{"formula": "MnRh2V", "sg": "P4/mmm, tetragonal", "case": "1 + 1 superlattice", "xc": "PBEsol", "remark": "not the ground state", "near-Fermi-level density of states (DOS, window half-width ≈ 0.4 eV) [states/eV per atom]": 1.191, "electron spin polarization in an energy window around EF [%]": 5.93, "max. atomic spin moment ms [Bohr magnetons]": 3.221}
{"formula": "CdZr3", "sg": "I4/mmm, tetragonal", "xc": "LAK", "near-Fermi-level density of states (DOS, window half-width ≈ 0.4 eV) [states/eV per atom]": 0.906}
{"formula": "AgTi2Zr2", "sg": "Cmmm, orthorhombic", "case": "1 + 1 superlattice", "xc": "HSEsol", "near-Fermi-level density of states (DOS, window half-width ≈ 0.4 eV) [states/eV per atom]": 0.778}
{"formula": "CoPdSi2", "sg": "Pmn21, orthorhombic", "case": "2 + 2 superlattice", "xc": "HSE12", "near-Fermi-level density of states (DOS, window half-width ≈ 0.4 eV) [states/eV per atom]": 0.157}
{"formula": "Ge4HfZr", "sg": "Amm2, orthorhombic", "case": "1 + 1 superlattice", "xc": "vdW-DF3-opt2", "near-Fermi-level density of states (DOS, window half-width ≈ 0.4 eV) [states/eV per atom]": 0.297}
{"formula": "HfNTiZn", "sg": "P2/m, monoclinic", "case": "1 + 1 superlattice", "xc": "PBEsol", "near-Fermi-level density of states (DOS, window half-width ≈ 0.4 eV) [states/eV per atom]": 0.508}
{"formula": "Au6BaCaGa2", "sg": "P4mm, tetragonal", "case": "2 + 2 superlattice", "xc": "vdW-DF-cx", "near-Fermi-level density of states (DOS, window half-width ≈ 0.4 eV) [states/eV per atom]": 0.418}
{"formula": "AlB4In", "sg": "Pmmm, orthorhombic", "case": "1 + 1 superlattice", "xc": "PBEsol+SOC", "near-Fermi-level density of states (DOS, window half-width ≈ 0.4 eV) [states/eV per atom]": 0.159}
{"formula": "YScAu2Cd2", "sg": "P4/mmm", "case": "3 + 3 superlattice", "xc": "PBEsol", "near-Fermi-level density of states (DOS, window half-width ≈ 0.4 eV) [states/eV per atom]": 0.472}
{"formula": "MoRhRuW", "sg": "P4/mmm, tetragonal", "case": "2 + 2 superlattice", "xc": "PBEsol", "near-Fermi-level density of states (DOS, window half-width ≈ 0.4 eV) [states/eV per atom]": 0.795}
{"formula": "CoMgPtSi2", "sg": "Amm2, orthorhombic", "case": "2 + 2 superlattice", "xc": "HSE06", "near-Fermi-level density of states (DOS, window half-width ≈ 0.4 eV) [states/eV per atom]": 0.262}
{"formula": "α-Cr", "xc": "M06-SX", "near-Fermi-level density of states (DOS, window half-width ≈ 0.4 eV) [states/eV per atom]": 0.366}
{"formula": "BCMn4", "sg": "P4/mcc, tetragonal", "case": "1 + 1 superlattice", "xc": "vdW-DF-cx", "near-Fermi-level density of states (DOS, window half-width ≈ 0.4 eV) [states/eV per atom]": 1.103}
{"formula": "Au5Sn", "sg": "R32", "xc": "OFR2", "near-Fermi-level density of states (DOS, window half-width ≈ 0.4 eV) [states/eV per atom]": 0.290}
{"formula": "CMo2", "sg": "P-3m1, trigonal", "xc": "AM05", "near-Fermi-level density of states (DOS, window half-width ≈ 0.4 eV) [states/eV per atom]": 0.512}
{"formula": "Cu3Ni3Ta2", "sg": "P-6m2, hexagonal", "xc": "PBEsol", "near-Fermi-level density of states (DOS, window half-width ≈ 0.4 eV) [states/eV per atom]": 0.861}
{"formula": "SrCaAu2Zn2", "sg": "P21/c", "case": "2 + 2 superlattice", "xc": "PBEsol", "near-Fermi-level density of states (DOS, window half-width ≈ 0.4 eV) [states/eV per atom]": 0.525}
{"formula": "Cu4MgPd6Zn", "sg": "P-3m1, trigonal", "case": "2 + 2 superlattice", "xc": "MS-B86bl", "near-Fermi-level density of states (DOS, window half-width ≈ 0.4 eV) [states/eV per atom]": 0.284}
{"formula": "Cr8InGa", "sg": "P4/m", "case": "1 + 1 superlattice", "xc": "AM05", "remark": "not the ground state; doubtful", "near-Fermi-level density of states (DOS, window half-width ≈ 0.4 eV) [states/eV per atom]": 0.754}
{"formula": "Co2MgSiSnZn3", "sg": "P3m1, trigonal", "case": "2 + 2 superlattice", "xc": "r2SCAN", "near-Fermi-level density of states (DOS, window half-width ≈ 0.4 eV) [states/eV per atom]": 0.376}
{"formula": "Ca2GeN2Rh2Si", "sg": "P4mm, tetragonal", "case": "1 + 1 superlattice", "xc": "HISS", "near-Fermi-level density of states (DOS, window half-width ≈ 0.4 eV) [states/eV per atom]": 0.128}
{"formula": "AlAsInN", "sg": "P3m1, trigonal", "xc": "rSCAN", "near-Fermi-level density of states (DOS, window half-width ≈ 0.4 eV) [states/eV per atom]": 0.085}
{"formula": "4Hb-S2Ta", "xc": "optB88-vdW", "near-Fermi-level density of states (DOS, window half-width ≈ 0.4 eV) [states/eV per atom]": 0.529}
{"formula": "Cd2OTe", "sg": "I-42d, tetragonal", "xc": "optB86b-vdW", "near-Fermi-level density of states (DOS, window half-width ≈ 0.4 eV) [states/eV per atom]": 0.211}
{"formula": "N2NiSn", "sg": "I-42d, tetragonal", "xc": "vdW-DF2", "near-Fermi-level density of states (DOS, window half-width ≈ 0.4 eV) [states/eV per atom]": 0.706}
{"formula": "Ag2AsSe4Sn", "sg": "P1, triclinic", "xc": "HSE06", "near-Fermi-level density of states (DOS, window half-width ≈ 0.4 eV) [states/eV per atom]": 0.332}
{"formula": "V4W", "sg": "I4/m, tetragonal", "xc": "LDA", "near-Fermi-level density of states (DOS, window half-width ≈ 0.4 eV) [states/eV per atom]": 1.395}
{"formula": "Hf2Zn", "sg": "I4/mmm, tetragonal", "xc": "r2SCAN", "near-Fermi-level density of states (DOS, window half-width ≈ 0.4 eV) [states/eV per atom]": 0.627}
{"formula": "D0a Cu3Ti", "xc": "MS0", "near-Fermi-level density of states (DOS, window half-width ≈ 0.4 eV) [states/eV per atom]": 0.540}
{"formula": "V4C2SnGe", "sg": "P-6m2", "case": "1 + 1 superlattice", "xc": "PBEsol", "near-Fermi-level density of states (DOS, window half-width ≈ 0.4 eV) [states/eV per atom]": 0.714, "polycrystalline shear modulus in the Voigt-Reuss-Hill approximation [GPa]": 100.6, "VRH Young's modulus [GPa]": 255.4, "max. Γ phonon freq. (computed cell) [1/cm]": 694.2, "Hill-averaged Poisson ratio": 0.270, "speed of sound (longitudinal, polycrystalline) [km/s]": 6.719}
{"formula": "In2Al2PNSb2", "sg": "Pmm2", "case": "1 + 1 superlattice", "xc": "r2SCAN", "near-Fermi-level density of states (DOS, window half-width ≈ 0.4 eV) [states/eV per atom]": 0.163}
{"formula": "GeO4SiV2", "sg": "R-3m, rhombohedral", "case": "1 + 1 superlattice", "xc": "PBEsol", "near-Fermi-level density of states (DOS, window half-width ≈ 0.4 eV) [states/eV per atom]": 0.576}